First-principles data

gaseous Zr(OMe)4(PH3)⁺, doublet, in loosely held pieces, cation of: tetramethoxo(phosphine)zirconium by ωB97X-D3(BJ) -> shortest Zr–O distance 1.894 angstrom, Zr-P internuclear distance 4.716 angstrom